Computed values

With PBE+D3, we obtain for KRbAl2Ge2O8 (P3, #143) (remark: doubtful: it includes the strain energy of another functional's geometry) a formation energy from the elements of -2.3 eV/atom.

Calculations on L10 FeNi (P4/mmm, #123) with SevenNet-0 (machine-learned potential) yield a formation energy from the elements of -0.1 eV/atom.

With r²SCAN, we obtain for Ta3SeS3 (Cm, #8) (remark: doubtful: it includes the strain energy of another functional's geometry) a formation energy from the elements of -1.0 eV/atom.

With PET-OMAD-S (machine-learned potential), we obtain for Cs3RbCl2Br2 (I4/mmm, #139) a formation energy from the elements of -1.9 eV/atom.

With GGA-PBEsol, we obtain for Cd8Zn4Se3S5Te4 (P1, #1) a formation energy from the elements of -0.5 eV/atom.

With r²SCAN, we obtain for alpha-AgF2 (Pbca, #61) (remark: doubtful: it includes the strain energy of another functional's geometry) a formation energy from the elements of -1.3 eV/atom. Measurements on AgF2 (Pbca) find a formation enthalpy of -359.6 kJ/mol, or -1.242 eV/atom (298 K).

Calculations on Sn3S5Se (Cm) with r²SCAN+D3(BJ) (remark: doubtful: it includes the strain energy of another functional's geometry) yield a formation energy from the elements of -0.6 eV/atom.

With vdW-DF-cx, we obtain for Ti2ZrCN2 (I4mm) (remark: doubtful: it includes the strain energy of another functional's geometry) a formation energy from the elements of -1.6 eV/atom.

Calculations on ZrTiSe2Te2 (Pm, #6) with optB88-vdW (remark: doubtful: it includes the strain energy of another functional's geometry) yield a formation energy from the elements of -1.0 eV/atom.

With PET-MAD-S 1.6 (machine-learned potential), we obtain for TiGeSi (F222, #22) a formation energy from the elements of -0.4 eV/atom.

With GGA-PBEsol, we obtain for Sn2GeSi7C2 (Cm, #8) a formation energy from the elements of 0.3 eV/atom.

Calculations on Mo3InSe3 (P63/m, #176) with MACE-MPA-0 (machine-learned potential) yield a formation energy from the elements of -0.4 eV/atom.

Calculations on In4YGaAl6N12 (P1, #1) with GGA-PBEsol yield a formation energy from the elements of -0.8 eV/atom.

Calculations on a free-standing 2D crystal of B3P2N (Cmcm, #63) (1L) with rev-vdW-DF2 yield a formation energy from the elements of -0.2 eV/atom.

With PBE+D3, we obtain for a free-standing 2D crystal of SnCuO2 (P4mm, #99) (1L) (remark: doubtful: it includes the strain energy of another functional's geometry) a formation energy from the elements of -0.7 eV/atom.

With GGA-PBE, we obtain for Rh2CdSn (Fm-3m, #225) (remark: doubtful: it includes the strain energy of another functional's geometry) a formation energy from the elements of -0.2 eV/atom.

Calculations on Ga2SbAs (P4mm, #99) with LDA (remark: doubtful: it includes the strain energy of another functional's geometry) yield a formation energy from the elements of 0.0 eV/atom.

Calculations on a sheet of NbSSe (R3m) (1 layer) with vdW-DF-cx (remark: doubtful: it includes the strain energy of another functional's geometry) yield a formation energy from the elements of -1.0 eV/atom.

Calculations on InAlAsSb (R3m, #160) with MACE-MPA-0 (machine-learned potential) yield a formation energy from the elements of -0.2 eV/atom.

With GGA-PBEsol, we obtain for HfGeSn2O8 (Immm, #71) (remark: doubtful: it includes the strain energy of another functional's geometry) a formation energy from the elements of -2.1 eV/atom.

Calculations on a sheet of 1T'-TaTe2 (C2/m) (1 layer) with rev-vdW-DF2 yield a formation energy from the elements of -0.2 eV/atom.

With LDA, we obtain for B2 NiAl (remark: doubtful: it includes the strain energy of another functional's geometry) a formation energy from the elements of -0.7 eV/atom. In the lab, it shows a formation enthalpy of -118 kJ/mol (β′, 298 K).

Calculations on CdZnSSe (P3m1, #156) with GGA-PBEsol yield a formation energy from the elements of -0.7 eV/atom.

Calculations on Ba2SrZr2Nb2O12 (R-3m, #166) with GGA-PBEsol yield a formation energy from the elements of -3.2 eV/atom.

Calculations on a free-standing 2D crystal of WMoSe3Te (C2/m, #12) (1L) with PBE+D3(BJ) yield a formation energy from the elements of -0.4 eV/atom.

With PET-OMAD-S (machine-learned potential), we obtain for Nb8As5P3 (P1) a formation energy from the elements of -0.9 eV/atom.

Calculations on La3Sn7 (Cmmm, #65) with PET-OMat-S (machine-learned potential) yield a formation energy from the elements of -0.7 eV/atom.

With GGA-PBE, we obtain for rock-salt CaO (Fm-3m) (remark: doubtful: it includes the strain energy of another functional's geometry) a formation energy from the elements of -2.9 eV/atom. Experiment gives it a formation enthalpy of -636 kJ/mol, or -3.3 eV/atom (298 K).

Calculations on Hf3TiC2N2 (R3m, #160) with AM05 (remark: doubtful: it includes the strain energy of another functional's geometry) yield a formation energy from the elements of -1.6 eV/atom.

With LDA, we obtain for ScAlO3 (R3c) (remark: doubtful: it includes the strain energy of another functional's geometry) a formation energy from the elements of -3.6 eV/atom.

Calculations on LaPtIn (P-62m, #189) with GGA-PBEsol yield a formation energy from the elements of -1.0 eV/atom.

With MACE-MPA-0 (machine-learned potential), we obtain for Nb2V2CN3 (Imm2) a formation energy from the elements of -0.7 eV/atom.